Computed values

PBEsol run on ZnY2GeO6 [R-3] finished: formation energy = -2.61 eV/atom